{"compound": "monoclinic lithium silver chloride LiAg3Cl4", "space_group": "No. 12", "method": "PBE", "theoretical density [g/cm³]": 4.671, "average nearest-neighbor distance ⟨d_NN⟩ [Å]": 2.703, "unit cell dimension a [Å]": 12.96, "length of lattice vector b [Å]": 3.871, "lattice parameter c [Å]": 6.800, "β angle of the conventional unit cell [deg]": 100.1}